Calculated properties

| compound | symmetry | case | theory | result |
|---|---|---|---|---|
| Zr3Ni4Si2Ge2 | Cm | - | SG4 | N(E) within ~0.4 eV of EF 0.427 states/eV per atom; mixing enthalpy with respect to Immm Zr3Ni4Ge4 and Immm Zr3Ni4Si4 0.392 meV atom⁻¹ |
| Ti8CoRu11Ir4Al8 | I4mm | - | optB88-vdW | N(E) within ~0.4 eV of EF 0.297 states/eV per atom |
| monoclinic Al3Ga5N6P2 | No. 8 | - | HISS | N(E) within ~0.4 eV of EF 0.001 states/eV per atom |
| trigonal hafnium zirconium titanium nitride HfZrTi4N6 | No. 156 | - | HISS | N(E) within ~0.4 eV of EF 0.311 states/eV per atom |
| monoclinic Al6N4PSb | No. 8 | - | DFT-r2SCAN | N(E) within ~0.4 eV of EF 0.090 states/eV per atom |
| hexagonal intermetallic MoRu5 | No. 187 | point defect W(Mo), doped with 25% tungsten | DFT-r2SCAN | N(E) within ~0.4 eV of EF 0.872 states/eV per atom |
| monoclinic vanadium sulfide V5S8 | No. 12 | point defect Sb(V) (site 1 of 3), 1 of 10 replaced | optB86b-vdW | N(E) within ~0.4 eV of EF 0.621 states/eV per atom; spin polarisation near the Fermi level 13.68 %; total magnetization of the cell 2.122 μB; highest spin magnetic moment among all atomic sites 1.621 μB |
| A15 Nb3Si | Pm-3n | Ta substituting for Nb, 1 in 24 | DFT-PBEsol | N(E) within ~0.4 eV of EF 1.062 states/eV per atom |
| tetragonal intermetallic NbIr | No. 123 | point defect Sc(Ir), 1 of 16 replaced | mBEEF | N(E) within ~0.4 eV of EF 0.730 states/eV per atom |
| SrCaCu2P2 | P-3m1 | neutral Ca vacancy, 24-atom cell | DFT-PBEsol | N(E) within ~0.4 eV of EF 0.223 states/eV per atom |
| trigonal lanthanum iridium oxide LaIr2O6 | No. 162 | - | mBEEF | N(E) within ~0.4 eV of EF 0.485 states/eV per atom; spin polarisation near the Fermi level -26.72 %; highest spin magnetic moment among all atomic sites 0.863 μB |
| trigonal intermetallic Ag2Cu5Al5 | No. 156 | point defect Ni(Ag) (next to 9 Ag and 3 Cu), 1 of 8 replaced | rev-vdW-DF2 | N(E) within ~0.4 eV of EF 0.342 states/eV per atom |